We ran DFT-r2SCAN on a Cu-for-B substitution in c-BN (q = -1, 1 unpaired spin) (remark: rough, as its electronic state depends on the k-points) and found that its Cu–N distance to the 4 nearest N neighbors is 1.81 angstrom.